With r²SCAN+rVV10, we obtain for an inhibitor layer of trimethoxy(propyl)silane (bound by Si(nPr)(OMe)3 → SiC5H13O2* + CH3O*) on clean (100)-oriented TiN surface (supercell area 1.78 nm², surface density 0.6 molecules per nm²) (remark: its electronic state is in doubt) a mean surface-adsorbate Si-N bond length of 1.69 Å, a mean surface-adsorbate O-Ti bond length of 2.26 Å, a mean net Bader charge of the largest adsorbed fragment per molecule of 0.72 e and an inhibitor-induced change in the dipole moment of the cell, relative to the uninhibited surface, positive if its positive end points away from the surface of 0.39 e Å.